Simulation summary

Within WC, ordered CdSe<sub>0.75</sub>S<sub>0.25</sub> [P-43m] (remark: doubtful: it includes the strain energy of another functional's geometry) is found to have a ΔE<sub>mix</sub> vs. F-43m CdS and F-43m CdSe of 4.048 meV/atom.